Sr3SnSe4 [Pm-3m] was studied in PET-OMAD-S (machine-learned potential) (remark: doubtful: the cell and its end members may not have kept one structure), where its energy relative to the composition-weighted average of SnSe and SrSe in their Fm-3m forms equals 2.239 meV per atom.